Simulation summary

Crystal	Space group	Functional	B_0 [GPa]
Sc4Lu2SiS5	Cm	r2SCAN meta-GGA	96